orthorhombic CuBSeS [I2₁2₁2₁, No. 24], 1 + 1 superlattice
functional: B3LYP
computed band gap: 3.12 eV

cubic CdNiPtZr [F-43m, No. 216]
functional: LDA
computed band gap: 0.00 eV

tetragonal YCaSeS [P4/mmm, No. 123], 3 + 3 superlattice
functional: HSE06
computed band gap: 0.00 eV

NiAs-type aluminum arsenide
functional: r²SCAN+D3(BJ)
computed band gap: 0.00 eV
experimental value: AlAs (zincblende, F-43m): band gap = 2.15 eV (300 K, indirect)

orthorhombic YGe₃ [Cmcm, No. 63]
functional: PBEsol
computed band gap: 0.00 eV

tetragonal SnIn₂ZnSr [I4mm, No. 107]
functional: r2SCAN
computed band gap: 0.00 eV

orthorhombic CoRu₂Sc₃ [Cmmm, No. 65]
functional: HSE06
computed band gap: 0.00 eV

orthorhombic Ga₄Co₆FeMn [Cmmm, No. 65], 2 + 2 superlattice
functional: r2SCAN
computed band gap: 0.00 eV

Ga₂Mg₂S₅, 2D sheet
functional: MS0
computed band gap: 2.10 eV

SrLiSbTe3 [P21/m]
functional: Hartree-Fock
computed band gap: 5.69 eV

monoclinic ordered Si₀.₅Ge₀.₅O₂ [P2₁, No. 4], 4 + 4 superlattice
functional: PBEsol
computed band gap: 3.76 eV

tetragonal ordered Sr₀.₅Ca₀.₅TiO₃ [P4/mmm, No. 123], 2 + 2 superlattice
functional: DD-r²SCANH
computed band gap: 3.59 eV